1. SrCoF₆ (R-3, #148): r2SCAN+U calculated VBM–CBM gap 2.11 eV
2. TlCoF₆ (P-1, #2): hybrid DFT (HSE06) total magnetic moment per atom 0.00 Bohr magnetons per atom
3. RbV2O5 (Cc): r2SCAN+U largest site-resolved magnetic moment 0.66 μB, J_s 0.00 T, magnetic energy difference ΔE = E_other − E_FM (lowest-energy other order) -3 meV per magnetic atom
4. Cs2TeO4 (Pnma): HSEsol total magnetic moment per atom 0.00 Bohr magnetons per atom
5. NaCaNi₄As₄ (P4/nmm, #129): r2SCAN+rVV10 ΔE_f -0.56 eV/atom
6. In₂Te₃ (Cc, #9): HSEsol total magnetic moment per atom 0.00 Bohr magnetons per atom
7. RuTcBr₆ (P-31m, #162), transition: Néel: PBE linear response Weiss temperature from linear-response exchange parameters -217 K
8. AgCuS (P2₁3, #198): DFT (r2SCAN) density 6.71 g/cc, signed distance to the hull of all other phases (positive above) 60 meV atom⁻¹, atomisation energy per atom 3.37 eV/atom, density of states at the Fermi energy 0.02 per eV per atom [experiment: AgCuS (stromeyerite, Cmcm): density = 6.194 g/cm³ (X-ray density)]
9. Mg5In (P4/mmm): DFT (r2SCAN) average volume per atom 22.4 Å³ per atom
10. Tl₂MgZrSe₄ (I-42m, #121): r2SCAN+rVV10 total magnetic moment per atom 0.00 Bohr magnetons per atom
11. MnInF₃ (Pm-3m, #221): r2SCAN+U ΔE_f -2.47 eV/atom
12. FeTeSe (P2₁3, #198): DFT (r2SCAN) total magnetic moment per atom 0.00 Bohr magnetons per atom